Q: What does LAK give for CuAu-type In0.5Ga0.5As?
A: The computed Eg,dir − Eg (LAK) is 0.00 eV.

Q: What does LAK give for ordered MgTe0.25Se0.5S0.25 in P-4m2, #115?
A: The computed Eg,dir − Eg (LAK) is 0.19 eV.